DFT results

1. Cs2RbK3H6 in C2/m: r2SCAN+rVV10 mean atomic volume 25.7 Å^3/atom